First-principles data

PBEsol gives orthorhombic NbPS [Immm, #71] a density of states within about 0.2 eV of the Fermi level of 0.598 states/eV per atom.